Computed values

Q: What does r²SCAN give for the (010) face of disilicon dinitride oxide (Si₂N₂O) (Cmc2₁, #36) (sinoite structure, axes c < b < a, 16.5 Å slab, relaxed in the 1×1 cell, cut between atomic planes 1.37 Å apart, with N outermost on both sides) (remark: may be a surface state)?
A: The binding energy of the highest occupied state relative to the vacuum level is 6.79 eV.

Q: What does r²SCAN give for the (0001) face of silicon (Si) (P6₃/mmc, #194) (hexagonal-diamond structure, 19.0 Å slab, cut between atomic planes 2.37 Å apart, reconstructed in a cell of 3.83 × 6.63 Å) (remark: may depend on the slab's thickness; may be a surface state)?
A: The binding energy of the highest occupied state relative to the vacuum level is 4.95 eV.